Q: What does r2SCAN+rVV10 give for TaW₇Se₁₆ (tantalum tungsten selenide) in P6̄m2?
A: The magnetization M is 0.00 μ_B/atom.

Q: What does r²SCAN give for Hf3Au4 in I4/mmm?
A: The theoretical density is 16.63 g/cm3, the energy relative to competing phases is -3 meV atom⁻¹, the atomisation energy per atom is 5.28 eV/atom and the density of states at the Fermi energy is 0.35 per eV per atom.

Q: What does r2SCAN+U give for BaMg₂V₂O₈ (barium magnesium vanadium oxide) in P3̄?
A: The theoretical density is 3.14 g/cm3 and the energy relative to competing phases is 62 meV atom⁻¹.

Q: What does vdW-DF-cx give for orthorhombic SiAs2 in Pbam?
A: The sliding energy barrier is 3.42 meV Å⁻² and the interlayer sliding barrier (at the harder gap if there are two) is 3.42 meV Å⁻².

Task: estimate the r²SCAN result for Cs₁₂Pb₁₁CrBr₂₄Cl₁₂ in P1̄.
Answer: formation energy per atom -1.58 eV/atom

Task: estimate the r²SCAN result for the (132) intermetallic ZrPd₆Au₅ surface in Cmmm.
Answer: electron work function 4.91 eV

Q: What does r²SCAN give for intermetallic Y₂Pt₃Cu in R3̄m?
A: The shear modulus G is 70 GPa and the modulus of elasticity is 183 GPa.

Q: What does HSE give for a neutral S vacancy in Ag₂HgSnSeS₃ in Pc?
A: The change in net spin moment caused by a single vacancy is 0.00 μ_B.

Task: estimate the r2SCAN+rVV10 result for Ge₃TeS₂ in C2/m.
Answer: theoretical density 4.70 g/cm3, energy relative to competing phases 34 meV atom⁻¹, atomisation energy per atom 3.66 eV/atom and density of states at the Fermi energy 0.04 per eV per atom

Q: What does the study of adsorption in HSE06+D4 (starting from r2SCAN's structures) give for the (111̄) surface plane of TiNb₂C₂ (titanium niobium carbide) in C2/c?
A: The ΔE_Cl* (HSE06+D4) is -3.20 eV.

Q: What does HSEsol give for Mg7Cd8BeSe8S8 in Cm?
A: The theoretical band-gap energy is 2.31 eV.

Task: estimate the r²SCAN result for delafossite LaCuO₂.
Answer: shear modulus G 27 GPa and modulus of elasticity 75 GPa

Q: What does HSE06+D3 give for Ag2SnTe2S in Cmc21?
A: The theoretical band-gap energy is 0.71 eV.

Q: What does r²SCAN give for the (001) scheelite CaWO₄ surface (remark: on (001), next to O and W)?
A: The r2SCAN dissociative adsorption energy of H₂ (adjacent fragments) is 0.77 eV.

Task: estimate the r2SCAN+U result for Ca₇YCo₂O₁₂ (calcium yttrium cobalt oxide) in R3 (remark: the magnetic order is undecided).
Answer: magnetization M 0.05 μ_B/atom

Task: estimate the HSE06+D3 result for Ge₃Se₂S in Pnma.
Answer: formation energy per atom -0.28 eV/atom